CaLa [P4/nmm]; DFT (r2SCAN); plasma energy ħω_p 2.21 eV; RMS Fermi velocity 2.74 ×10⁵ m/s; ρ0 × λ 29.7 ×10⁻¹⁶ Ω m²; lowest plasma frequency ωp 2.16 eV; maximum Drude plasma frequency 2.30 eV; product of resistivity and electron mean free path along the most favourable axis 29.2 ×10⁻¹⁶ Ω m²
Nd₃Ga₅O₁₂ [Ia3̄d]; DFT (r2SCAN); rigidity modulus 83.7 GPa; modulus of elasticity in tension 216 GPa; Poisson's ratio ν 0.29; D_calc 6.57 g cm⁻³; bulk modulus −V(∂P/∂V) 170 GPa; elastic anisotropy (universal index) 0.00 [expt.: shear modulus = 83.54 GPa (garnet, cubic, 293 K, Hill average of single-crystal constants, ultrasonic pulse), Poisson's ratio = 0.286 (garnet, cubic, 293 K, Hill average of single-crystal constants, ultrasonic pulse), density = 6.614 g/cm³ (garnet, cubic, 293 K, X-ray), bulk modulus = 166.97 GPa (garnet, cubic, 293 K, adiabatic, from single-crystal elastic constants, ultrasonic pulse)]
CsNaFeBr₄ [P1̄]; r²SCAN+U+rVV10; ΔEf -1.4 eV/atom
lithium hexafluorohafnate [P3̄1m]; r²SCAN+SOC; spin-splitting energy ΔE (VB) 0.00 meV; linear-in-k valence-band spin-splitting parameter 0.00 eV Å; conduction-band spin-orbit splitting ΔSO 0.39 eV; CB spin splitting 0.00 meV; conduction-band spin-splitting coefficient α 0.00 eV Å
ordered Cs₀.₅Rb₀.₁₂₅K₀.₃₇₅H [R3̄m]; r²SCAN+rVV10; me* in the ab plane 0.47 mₑ; conduction-band effective mass along c 0.68 mₑ
Cs₂Rb₃KF₆ [C2/m]; DFT (r2SCAN); energy above hull (E_hull) 16 meV per atom; cohesive energy 3.67 eV/atom; D_calc 3.98 g cm⁻³
CuAl5Se8 [F-43m]; r²SCAN shifted to the HSE06 gap; direct optical absorption coefficient α at λ = 589 nm 2.8 per μm; limiting efficiency of a 0.5-micrometre-thick solar cell based on the direct absorption spectrum 22.5 %
LaPdAg [P-62m]; DFT (r2SCAN); real part ε1 of the complex permittivity for 633 nm light -3.5; ε″(633 nm) 12
Sc₃Zn₄Si₂ [P6̄2m]; DFT (r2SCAN); K0 102 GPa
TlAtO₃ [R3m]; r²SCAN shifted to the HSE06 gap+SOC; zero-frequency electronic refractive index 2.61; high-frequency dielectric constant ε∞ 6.79; index of refraction at 589 nm 2.75; double refraction at long wavelengths 0.299; Δn at 589 nm 0.266; direct optical absorption onset E_onset at 1 μm⁻¹ 1.38 eV
Ca2Au3Ga4Al [P-4m2]; DFT (r2SCAN); absorption cross section per particle volume (C_abs/V) for a small sphere immersed in water, 400 to 700 nm 22 μm²/μm³; absorption cross section per particle volume (C_abs/V) for a small sphere immersed in water, 700 to 1350 nm 5.7 μm²/μm³
C16H17NO5 [P-1]; r²SCAN+rVV10; electron effective mass along the a axis 2.2 mₑ; electron effective mass me* along the b direction 11 mₑ
Ti₅Co₄Pt [P4/mmm]; DFT (r2SCAN); minimum Ti–Co interatomic distance 2.59 angstrom; minimum Ti–Pt interatomic distance 2.73 angstrom
SrInIrO₆ [P3̄1c]; DFT (r2SCAN); mean atomic volume 15 Å³/atom
CaTcO₃ [Pnma]; hybrid DFT (HSE06); theoretical E_gap 2.6 eV
FrTl(SeO₄)₂ [R3̄]; hybrid DFT (HSE06); theoretical E_gap 3.8 eV
ZrNbN [P4/nmm]; DFT (r2SCAN); minimum Nb–N interatomic distance 2.16 angstrom; minimum Zr–N interatomic distance 2.22 angstrom
Cu₃SnO₄ [I4̄2m]; r²SCAN+U; density of states at the Fermi level with spin-orbit coupling 0.19 per eV per atom
Na4Cr3VO8 [R-3m]; hybrid DFT (HSE06); largest absolute integrated magnetization in any Cr atomic sphere 2.48 Bohr magnetons; largest absolute integrated magnetization in any V atomic sphere 1.54 Bohr magnetons
RbKPb2Cl6 [Amm2]; r²SCAN+rVV10 shifted to the HSE06 gap; direct optical absorption onset E_onset at 1 μm⁻¹ 3.35 eV; theoretical offset of the absorption onset above the band gap 0.05 eV; direct optical absorption onset E_onset at 10 μm⁻¹ 4.00 eV; direct optical absorption coefficient α at λ = 589 nm 0.00 per μm; limiting efficiency of a 0.5-micrometre-thick solar cell based on the direct absorption spectrum 1.9 %
Y2AgZn4Ga3 [P-4m2]; DFT (r2SCAN); plasma energy ħω_p 5.04 eV; RMS Fermi velocity 7.62 ×10⁵ m/s; ρ0 × λ 15.8 ×10⁻¹⁶ Ω m²; lowest plasma frequency ωp 4.77 eV; maximum Drude plasma frequency 5.17 eV; product of resistivity and electron mean free path along the most favourable axis 14.8 ×10⁻¹⁶ Ω m²
LiLa(CO₃)₂ [C2/c]; r²SCAN+SOC; spin-splitting energy ΔE (VB) 0.00 meV; linear-in-k valence-band spin-splitting parameter 0.00 eV Å; CB spin splitting 0.00 meV; conduction-band spin-splitting coefficient α 0.00 eV Å
Rb₃CoAg₂H₉ [R3̄m]; DFT (r2SCAN); net spin moment 0.1 μB/atom
La₆RhPd₃ [P2₁/c]; DFT (r2SCAN); bulk resistivity times mean free path along the axis where the product is largest 43.6 ×10⁻¹⁶ Ω m²